Calculations on murdochite-type Ni6MnO8 (calculated at 600 K) with r2SCAN+U yield an ω at 50% κph accumulation (100 nm grains) of 102 1/cm and an ω at 90% κph accumulation (100 nm grains) of 268 1/cm.
Calculations on SrSnV2O8 (space group C2/c) (at 600 K) with r2SCAN yield an ω at 50% κph accumulation (100 nm grains) of 70 1/cm and an ω at 90% κph accumulation (100 nm grains) of 754 1/cm.
With r2SCAN+rVV10, we obtain for ZrSeS2 (space group P2_1/m, No. 11) (calculated at 600 K) an ω at 50% κph accumulation (100 nm grains) of 72 1/cm and an ω at 90% κph accumulation (100 nm grains) of 168 1/cm.
Calculations on Ba3Co2RuO9 (space group Cm, No. 8) (calculated at 600 K) with r2SCAN+U yield an ω at 50% κph accumulation (100 nm grains) of 65 1/cm and an ω at 90% κph accumulation (100 nm grains) of 265 1/cm.
With r2SCAN, we obtain for Al4SnO7 (space group Pmn2_1, No. 31) (calculated at 600 K) an ω at 50% κph accumulation (100 nm grains) of 67 1/cm and an ω at 90% κph accumulation (100 nm grains) of 372 1/cm.
Calculations on Bi6WO12 (space group R-3, No. 148) (calculated at 300 K) with r2SCAN+rVV10 yield an ω at 50% κph accumulation (100 nm grains) of 41 1/cm and an ω at 90% κph accumulation (100 nm grains) of 231 1/cm.
Calculations on Si2BP (space group I-42d) (at 300 K) with r2SCAN yield an ω at 50% κph accumulation (100 nm grains) of 187 1/cm and an ω at 90% κph accumulation (100 nm grains) of 355 1/cm.
Calculations on HgAu2F8 (space group P4/mcc) (at 300 K) with r2SCAN yield an ω at 50% κph accumulation (100 nm grains) of 34 1/cm and an ω at 90% κph accumulation (100 nm grains) of 165 1/cm.
With r2SCAN+rVV10, we obtain for AlIrBr6 (space group C2, No. 5) (calculated at 600 K) an ω at 50% κph accumulation (100 nm grains) of 42 1/cm and an ω at 90% κph accumulation (100 nm grains) of 99 1/cm.
Calculations on GaCrSe3 (space group Cmc21) (at 300 K) with r2SCAN+rVV10 yield an ω at 50% κph accumulation (100 nm grains) of 69 1/cm and an ω at 90% κph accumulation (100 nm grains) of 114 1/cm.
Calculations on Zn2Ni3O8 (space group P63mc) (at 600 K) with r2SCAN+U yield an ω at 50% κph accumulation (100 nm grains) of 86 1/cm and an ω at 90% κph accumulation (100 nm grains) of 353 1/cm.
Calculations on BaLaBS4 (space group P2_1/m, No. 11) (calculated at 300 K) with r2SCAN yield an ω at 50% κph accumulation (100 nm grains) of 40 1/cm and an ω at 90% κph accumulation (100 nm grains) of 200 1/cm.
Calculations on BeGeAsP (space group Cc, No. 9) (calculated at 300 K) with r2SCAN yield an ω at 50% κph accumulation (100 nm grains) of 94 1/cm and an ω at 90% κph accumulation (100 nm grains) of 203 1/cm.
With r2SCAN+rVV10, we obtain for Sr3MnAs3 (space group Pnma, No. 62) (calculated at 600 K) an ω at 50% κph accumulation (100 nm grains) of 46 1/cm and an ω at 90% κph accumulation (100 nm grains) of 100 1/cm.
Calculations on Zn2GaPN4 (space group I-4, No. 82) (calculated at 600 K) with r2SCAN yield an ω at 50% κph accumulation (100 nm grains) of 102 1/cm and an ω at 90% κph accumulation (100 nm grains) of 179 1/cm.
Calculations on Ca2P2Se6 (space group P2_1/c, No. 14) (calculated at 300 K) with r2SCAN yield an ω at 50% κph accumulation (100 nm grains) of 35 1/cm and an ω at 90% κph accumulation (100 nm grains) of 110 1/cm.